crystal; space group; system; method; remark; top optical phonon [cm-1]
Nb2Mn3Pd; P63/mmc, hexagonal; -; PET-OMat-S (machine-learned potential); without LO-TO splitting; 312
Pb5Se7; C2/m, monoclinic; -; PET-OMat-S (machine-learned potential); without LO-TO splitting; 145
Sc4TiSe3; Cmmm, orthorhombic; -; DFT (PBEsol); "not the ground state; without LO-TO splitting"; 273
V2CoGa; Immm, orthorhombic; -; vdW-DF2; without LO-TO splitting; 272
MgSnBr6; P312; -; DFT (PBEsol); without LO-TO splitting; 212
C3H6S; P21/c, monoclinic; -; rVV10; without LO-TO splitting; 3025
In3Ga4P3Sb4; R3m; -; PET-MAD-S 1.6 (machine-learned potential); without LO-TO splitting; 345
Ga3B4N6As; R3m, rhombohedral; -; PET-MAD-S 1.6 (machine-learned potential); without LO-TO splitting; 1218
Fe3Se; Cmcm; -; hybrid DFT (HSE06); "doubtful: the run may have ended in a false, metastable or unconverged electronic or spin state; without LO-TO splitting"; 281
Sr2ZrO2S2; I4/mmm, tetragonal; -; DFT (PBEsol); without LO-TO splitting; 470
Hg4Be3Se2Te5; R3m, rhombohedral; -; PET-OMAD-S (machine-learned potential); without LO-TO splitting; 510
Au3Sn; Fm-3m; -; DFT-LDA; without LO-TO splitting; 130
Fe9Al3O2; P-3m1, trigonal; -; PET-OMat-S (machine-learned potential); without LO-TO splitting; 393
In8Sn3; C2/m; -; PET-OMAD-S (machine-learned potential); without LO-TO splitting; 105
MgCo4Zn3; P4/mmm, tetragonal; -; MACE-MPA-0 (machine-learned potential); "doubtful: it relaxed to a cell whose proportions differ from the given one's by over 8%; without LO-TO splitting"; 323
Y2W; I4/mmm, tetragonal; external pressure of 8 GPa; DFT (PBEsol); without LO-TO splitting; 204
Ba2Co3Sb2O2; I4/mmm; -; PET-OMat-S (machine-learned potential); "doubtful: it relaxed to a cell whose proportions differ from the given one's by over 8%; without LO-TO splitting"; 507
TaMnNi2; I4/mmm, tetragonal; -; PET-OMat-S (machine-learned potential); without LO-TO splitting; 242
Hf2FeNi9; P4/mmm, tetragonal; -; DFT (PBEsol); without LO-TO splitting; 277
BaSb2O6; P-31m, trigonal; -; DFT (PBEsol); without LO-TO splitting; 643
SnCdSSe; P2/m, monoclinic; -; MACE-MPA-0 (machine-learned potential); without LO-TO splitting; 189
Sr3Bi2; R-3c, rhombohedral; -; PET-MAD-S 1.6 (machine-learned potential); without LO-TO splitting; 142
ScInO3; R-3; -; MACE-MPA-0 (machine-learned potential); without LO-TO splitting; 583
Fe3PtPd2Ni2; Amm2; -; PET-OMat-S (machine-learned potential); without LO-TO splitting; 263
Ag9Li; Pmmm, orthorhombic; -; GFN1-xTB (tight binding); without LO-TO splitting; 210
TaVB4; Pmma, orthorhombic; -; MACE-MPA-0 (machine-learned potential); without LO-TO splitting; 914
CaLu2ZrO6; R3, rhombohedral; -; MACE-MPA-0+D3(BJ) (machine-learned potential); without LO-TO splitting; 621
RbScTe2; R-3m, rhombohedral; -; DFT (PBEsol); without LO-TO splitting; 234
PdNi3Ge2; P3m1, trigonal; -; PET-OMat-S (machine-learned potential); without LO-TO splitting; 278
HfNiAgAl; F-43m, cubic; -; hybrid DFT (HSE06); without LO-TO splitting; 296
CoNb2O6; P42/mnm; -; DFT (PBEsol); without LO-TO splitting; 815
TaZrW2C4; P2/m, monoclinic; -; DFT (PBEsol); without LO-TO splitting; 704